We ran r²SCAN on a neutral Bi vacancy in Zr6CuBi2 (space group P-62m) (Bi-rich) (remark: ends as Cu on Bi's site, 4.9 Å from a vacancy of Cu) and found that its ΔM_tot is 0.0 μ_B.

When a neutral Ti vacancy in trigonal NiTi3S6 (space group P-31c) (Ti-rich growth, Wyckoff site 2b at x = 0, y = 0, z = 0) is calculated with r²SCAN (remark: ends as Ni on Ti's site, 4.4 Å from a vacancy of Ni), the ΔM_tot is -0.8 μ_B.

We ran r2SCAN+rVV10 on a neutral Sn vacancy in orthorhombic Cu2SnTe3 (space group Imm2) (Sn-rich conditions) (remark: ends as Cu on Sn's site, 4.4 Å from a vacancy of Cu) and found that its ΔM_tot is 0.0 μ_B.

We ran r2SCAN+rVV10 on a neutral Ag vacancy in AgBi6S9 (space group C2/m) (Ag-rich) (remark: ends as Bi on Ag's site, 4.6 Å from a vacancy of Bi) and found that its ΔM_tot is 0.0 μ_B.

We ran r²SCAN on a neutral Ga vacancy in chalcopyrite copper gallium disulfide (Ga-rich conditions) (remark: ends as Cu on Ga's site beside a vacancy of Cu) and found that its ΔM_tot is 0.8 μ_B.

We ran r²SCAN on a neutral Si vacancy in Fe5SiB2 (space group I4/mcm) (Si-rich) (remark: ends as B on Si's site beside a vacancy of B) and found that its ΔM_tot is 1.5 μ_B.

When a neutral Ti vacancy in hexagonal titanium aluminum carbide 312 (Ti3AlC2) (space group P63/mmc) (4f position, fractional coordinates 1/3, 2/3, 0.13, titanium-rich environment) is calculated with r²SCAN (remark: ends as Al on Ti's site beside a vacancy of Al), the ΔM_tot is 0.0 μ_B.

When a neutral Ga vacancy in In7GaP8 (space group F-43m) (Ga-rich) is calculated with r2SCAN+rVV10 (remark: ends as P on Ga's site beside a vacancy of P), the ΔM_tot is 0.9 μ_B.

When a neutral Mo vacancy in tetragonal TaMoN (space group P4/nmm) (Mo-rich conditions) is calculated with r²SCAN (remark: ends as Ta on Mo's site beside a vacancy of Ta), the ΔM_tot is 0.0 μ_B.

We ran r²SCAN on a neutral vanadium vacancy in monoclinic NiV2S4 (space group C2/m) (V-rich conditions) (remark: ends as Ni on V's site, 4.4 Å from a vacancy of Ni) and found that its ΔM_tot is -1 μ_B.

We ran r²SCAN on a neutral Ge vacancy in HfCuGe (space group I4/mmm) (Ge-rich) (remark: ends as Cu on Ge's site, 4.5 Å from a vacancy of Cu) and found that its ΔM_tot is 0.0 μ_B.

We ran r²SCAN on a neutral Sb vacancy in famatinite (Cu3SbS4) (Sb-rich conditions) (remark: ends as Cu on Sb's site beside a vacancy of Cu) and found that its ΔM_tot is 0.0 μ_B.

When a neutral Si vacancy in Ca3Si9B36C (space group R3m) (site 3a at 0 0 0.71, Si-rich) is calculated with r²SCAN (remark: ends as B on Si's site beside a vacancy of B), the ΔM_tot is 0.0 μ_B.

We ran r²SCAN on a neutral Sn vacancy in hexagonal Zr5ZnSn3 (space group P63/mcm) (Sn-rich conditions) (remark: ends as Zn on Sn's site beside a vacancy of Zn) and found that its ΔM_tot is 0.0 μ_B.

When a neutral Ga vacancy in CuAu-type InGaP2 (Ga-rich conditions) is calculated with r²SCAN (remark: ends as P on Ga's site beside a vacancy of P), the ΔM_tot is 1 μ_B.

We ran r²SCAN on a neutral Ge vacancy in full-Heusler Rh2MnGe (Ge-rich conditions) (remark: ends as Mn on Ge's site beside a vacancy of Mn) and found that its ΔM_tot is -3.6 μ_B.

When a neutral Ge vacancy in pyrite-type GeN2 (Ge-rich conditions) is calculated with r²SCAN, the ΔM_tot is 0.0 μ_B.

When a neutral Si vacancy in stannite Cu2ZnSiTe4 (space group I-42m) (Si-rich conditions) is calculated with r2SCAN+rVV10 (remark: ends as Cu on Si's site beside a vacancy of Cu), the ΔM_tot is 0.0 μ_B.

When a neutral Cd vacancy in monoclinic Ag3BiCd2O6 (space group C2/m) (Cd-rich conditions) is calculated with r²SCAN (remark: ends as Ag on Cd's site beside a vacancy of Ag), the ΔM_tot is 0.0 μ_B.

When a neutral Pd vacancy in tetragonal SrPdSi3 (space group I4mm) (Pd-rich conditions) is calculated with r²SCAN (remark: ends as Si on Pd's site beside a vacancy of Si), the ΔM_tot is 0.0 μ_B.

When a neutral Ir vacancy in trigonal PdIrTeO6 (space group P-31c) (Ir-rich conditions) is calculated with r²SCAN (remark: ends as Pd on Ir's site beside a vacancy of Pd), the ΔM_tot is -3 μ_B.

When a neutral Si vacancy in orthorhombic tricopper silicide (Cu3Si) (space group Pmmn) (Si-rich conditions) is calculated with r²SCAN (remark: ends as Cu on Si's site, 4.5 Å from a vacancy of Cu), the ΔM_tot is 0.0 μ_B.

We ran r²SCAN on a neutral Ca vacancy in rhombohedral LiCa3OsO6 (space group R-3c) (Ca-rich conditions) (remark: ends as Li on Ca's site beside a vacancy of Li) and found that its ΔM_tot is 0.1 μ_B.

When a neutral W vacancy in WRu7 (space group P-6m2) (W-rich) is calculated with r²SCAN (remark: ends as Ru on W's site beside a vacancy of Ru), the ΔM_tot is 0.0 μ_B.

We ran r²SCAN on a neutral Sn vacancy in monoclinic Cu5Sn2S7 (space group C2) (Sn-rich conditions) (remark: ends as Cu on Sn's site beside a vacancy of Cu) and found that its ΔM_tot is 0.0 μ_B.

We ran r²SCAN on a neutral Ge vacancy in Cu2Sb-type manganese aluminum germanide (space group P4/nmm) (Ge-rich conditions) (remark: ends as Al on Ge's site beside a vacancy of Al) and found that its ΔM_tot is -1.5 μ_B.